[rev-vdW-DF2] reaction Rh(acac)(cod)* + O* → Rh(cyclo[CCH2CH2CHCHCH2CH2CH])(acac)* + OH* on Rh(211) precovered with 7.9 O per nm², 1.78 nm² cell, acac: acetylacetonate, cod: 1,5-cyclooctadiene (remark: this method missed its lab check on clean surfaces' barriers; the barrier may be too high, as the path starts above the reactants' lowest state; the layer rearranges into a higher form than its reference, and a lower one may exist; the clean surface was searched harder than the layer; it binds differently on the clean surface; the clean surface's cell may differ in width): ΔETS relative to the clean surface (gas-phase reference for both) = 3.54 eV
[RPBE//rev-vdW-DF2] N2O* → NO* + N* on Ru(0001) precovered with 2.0 CH2CHCHCH2/nm², 1.02 nm² cell (remark: the clean surface's value is doubtful): ΔETS relative to the clean surface (gas-phase reference for both) = -0.10 eV